First-principles data

Crystal & Symmetry & Case & Theory & Result \\
\hline
GaInZnTe$_4$ & #82 & conduction electrons & r²SCAN+SOC & largest ratio of power factor to scattering time at room temperature with a thermopower of at least 100 μV/K in magnitude 8.5 ×10¹⁰ W/(m K² s); largest ratio of power factor to scattering time at 600 K with a thermopower of at least 100 μV/K in magnitude 31 ×10¹⁰ W/(m K² s) \\
CsTeF$_5$ & #62 & conduction electrons & r²SCAN+SOC & maximum PF/τ at room temperature 4.2 ×10¹⁰ W/(m K² s); maximum PF/τ at 600 K 11 ×10¹⁰ W/(m K² s); maximum PF/τ at 900 K 16 ×10¹⁰ W/(m K² s) \\